Simulation summary

Compound	Space group	Method	Remark	Result
tetragonal Fe4Rh5Cu	P4/mmm, no. 123	r²SCAN	-	ΔEf -0.21 eV/atom
tetragonal WRh4Zn3	P4/mmm, no. 123	r²SCAN	-	ρλ figure of merit along the worst transport axis 23.7 ×10⁻¹⁶ Ω m²
monoclinic Rb3Ce2BiTe6	C2/m, no. 12	r²SCAN+rVV10	-	me* along b 30 m₀; a-axis electron effective mass 31 m₀
Ca3NiZn	C2/m	r²SCAN	-	L* 82; CIELAB a* (+ red, − green) 0.00; CIE b* 5; CIELAB chroma C* 5
Cs3Bi2Br6Cl3	P-3m1	r²SCAN+rVV10	-	Vzz at the Bi nucleus -3.24 ×10²¹ V/m²; η of the EFG at Bi 0.00; absolute value of the nuclear quadrupole coupling constant of bismuth 33.1 MHz; frequency of the uppermost Bi NQR line 5.51 MHz; Vzz at the Br nucleus 26.6 ×10²¹ V/m²; η of the EFG at Br 0.00
tetragonal YPd2Ag	P4/mmm, no. 123	r²SCAN	-	Y-4d N(EF) per eV per Y atom 0.26; Pd-4d N(EF) per eV per Pd atom 0.19; Ag-4d N(EF) per eV per Ag atom 0.069
monoclinic PdCuGa6	C2/m, no. 12	r²SCAN	-	interband imaginary permittivity ε″ at 3 eV 12; interband imaginary permittivity ε″ at 5 eV 6.4
monoclinic Ba12Pt5Ag	C2/m, no. 12	r²SCAN+rVV10	metallic, and in good metals electrons carry most of the heat	bulk-to-shear modulus ratio 2.40; longitudinal sound velocity 2.06 km s⁻¹; shear wave velocity 1.06 km s⁻¹; average acoustic velocity 1.19 km s⁻¹; TD 99 K; theoretical minimum κL 0.18 W/(m K)